monoclinic Cu2HgIn2Se5 (space group Cm) | DFT-PBEsol | lowest optical phonon at the zone centre (negative if imaginary) 25.93 cm⁻¹